Calculated properties

Compound & Space group & Theory & Shear elastic modulus [GPa] & Young's modulus of elasticity [GPa] \\
\hline
HgAg2GeTeSe3 & Cm & r2SCAN+rVV10 & 13 & 34 \\